Compound	Space group	System	Method	Remark	Result
Hf4CN	Cmmm	-	PET-OMAD-S (machine-learned potential)	-	cell volume per atom 15.5 Å³/atom
As5 Ga1 Sc4	Imm2	-	GGA-PBEsol	-	transverse acoustic velocity vT in polycrystalline form 1.354 km/s; Debye temperature (elastic) 153.7 K
Ag1 Ni4 Sn1	F-43m	-	optB86b-vdW	-	density of states within about 0.2 eV of the Fermi energy 1.100 states/eV per atom
GaAlNP	P3m1	at 4.5 GPa	r2SCAN meta-GGA	without LO-TO splitting	ω_max(Γ) 702 cm^-1
Ga1 Hf1 Ni1 Pt1	F-43m	-	r2SCAN meta-GGA	-	density of states within about 0.2 eV of the Fermi energy 0.587 states/eV per atom; average band velocity magnitude at EF 4.549 10⁵ m/s
Au5 Cu4	I4/mmm	-	AM05	doubtful: it includes the strain energy of another functional's geometry	formation energy from the elements -0.03 eV per atom
Ir1 La4 Ni3	Pm	-	GGA-PBEsol	-	longitudinal sound velocity vl (polycrystalline) 2.608 km/s; transverse acoustic velocity vT in polycrystalline form 1.118 km/s; Debye temperature (elastic) 127.4 K
PbO2	I4/m	-3% uniaxial strain along [110]	CHGNet 0.3.0 (machine-learned potential)	-	lowest ω_opt(Γ) (< 0 if imaginary) 56.93 cm^-1
VNi3	I4/mmm	on the lattice of TaNi3	r2SCAN meta-GGA	doubtful: the average over energy may be far from the value at the Fermi level itself, and can even change the other way	density of states within about 0.2 eV of the Fermi energy 0.712 states/eV per atom
CrB-type YGe	Cmcm	[100] axis strained uniaxially by -3.6%	MS-B86bl	-	cell volume per atom 22.5 Å³/atom
GaTaO4	Cmmm	-	GGA-PBEsol	-	transverse acoustic velocity vT in polycrystalline form 3.565 km/s; Debye temperature (elastic) 533.8 K
Fe2As	P4/nmm	-	DFT-LDA	-	net spin moment 1.21 μB/atom
ilmenite-type ZnGeO3	R-3	on the lattice of ZnTiO3	DD-RSH-CAM	-	calculated direct gap Eg,dir 5.531 eV
N3 Y1 Zr2	I4/mmm	-	HSE06 hybrid DFT	without LO-TO splitting	ω_max(Γ) 518 cm^-1
C2 Zr3	P-3m1	-	vdW-DF3-opt2	-	formation energy from the elements -0.83 eV per atom
Bi6 Ca4 O13	Amm2	at a pressure of 5 GPa	GGA-PBEsol	-	cell volume per atom 15.0 Å³/atom